ωB97M(2) with measured sublimation enthalpies gives the overall ALD reaction Mo(CH$_2$CHCH$_2$)$_4$(g) + 2 CH$_3$OH(g) → Mo(s) + 4 CH$_3$CHCH$_2$(g) + 2 HCHO(g) (remark: the same calculation in ωB97M-V missed its lab check) a reaction enthalpy at 298 K of -0.30 eV.
CCSD(T) with measured sublimation enthalpies predicts that the reaction Ru(EtCp)(dmpd)(g) + 28 H2O(g) → Ru(s) + 14 CO2(g) + 38 H2(g) (dmpd: 2,4-dimethylpentadienyl) has a reaction enthalpy at 298 K of 12.65 eV.
ωB97M-V with measured sublimation enthalpies gives the reaction Ir(C2H4)2Cp(g) + 41/4 O2(g) → Ir(s) + 9 CO2(g) + 4 H2(g) + 5/2 H2O(g) (remark: this method missed its lab check) a reaction enthalpy at 298 K of -44.25 eV.
ωB97M(2) with measured sublimation enthalpies and rev-vdW-DF2's formation energy of the solid predicts that the reaction Co(iPr-dad)2(g) + AlI3(g) + 2 H2(g) → CoAl(s) + 4 C2H4(g) + 4 HCN(g) + 3/2 I2(g) + 4 CH4(g) (iPr-dad: 1,4-diisopropyl-1,4-diazabutadiene) (remark: the same calculation in ωB97M-V missed its lab check) has a reaction enthalpy at 298 K of 6.79 eV.
ωB97M-V with measured sublimation enthalpies and rev-vdW-DF2's formation energy of the solid gives the reaction Ru(tmm)(CO)3(g) + 6 Al(C2H5)3(g) → RuAl6(s) + CH3C(CH2)CH3(g) + 10 C2H4(g) + 8 C2H6(g) + 3 CO(g) (tmm: trimethylenemethane) (remark: this method missed its lab check) a reaction enthalpy at 298 K of 1.02 eV.
ωB97M(2) with measured sublimation enthalpies predicts that the reaction Rh(acac)(CO)2(g) → Rh(s) + CH2CO(g) + C2H2(g) + 3 CO(g) + 3/2 H2(g) (acac: acetylacetonate) (remark: the same calculation in ωB97M-V missed its lab check) has a reaction enthalpy at 298 K of 5.41 eV.
ωB97M(2) with measured sublimation enthalpies and rev-vdW-DF2's formation energy of the solid predicts that the reaction Ti(N(CH3)2)4(g) + 7/2 [AlH(CH3)2]2(g) → TiAl2(s) + 4 Al(N(CH3)2)(CH3)2(g) + AlH2(CH3)(g) + 5 CH4(g) (remark: the same calculation in ωB97M-V missed its lab check) has a reaction enthalpy at 298 K of -1.50 eV.
ωB97M-V with measured sublimation enthalpies and rev-vdW-DF2's formation energy of the solid predicts that the reaction 3 RhCl(PF3)2(g) + 11 SiH3Cl(g) → Rh3Si4(s) + 6 PF3(g) + 7 SiCl2(g) + 33/2 H2(g) (remark: this method missed its lab check) has a reaction enthalpy at 298 K of -0.03 eV.
ωB97M(2) with measured sublimation enthalpies and rev-vdW-DF2's formation energy of the solid gives PtCl₂(CO)₂(g) + 3 SiH₂Cl₂(g) → PtSi(s) + 2 SiCl₄(g) + 2 CO(g) + 3 H₂(g) (remark: the same calculation in ωB97M-V missed its lab check) a reaction enthalpy at 298 K of -2.68 eV.
ωB97M-V with measured sublimation enthalpies and rev-vdW-DF2's formation energy of the solid predicts that the reaction TaCl5(g) + 9/2 SiH4(g) → TaSi2(s) + 5/2 SiCl2(g) + 9 H2(g) (remark: this method missed its lab check) has a reaction enthalpy at 298 K of 1.14 eV.
ωB97M-V with measured sublimation enthalpies and rev-vdW-DF2's formation energy of the solid predicts that the reaction MoF6(g) + 7/2 SiH3N(CH3)2(g) → MoSi2(s) + 3/2 SiF4(g) + 7/2 HN(CH3)2(g) + 7/2 H2(g) (remark: this method missed its lab check) has a reaction enthalpy at 298 K of -9.19 eV.
CCSD(T) with measured sublimation enthalpies and rev-vdW-DF2's formation energy of the solid gives the reaction Ni(CH2CHCH2)Cp(g) + 5 Al(CH3)3(g) → NiAl3(s) + 2 AlCp(g) + 13/2 C2H2(g) + 16 H2(g) a reaction enthalpy at 298 K of 19.03 eV.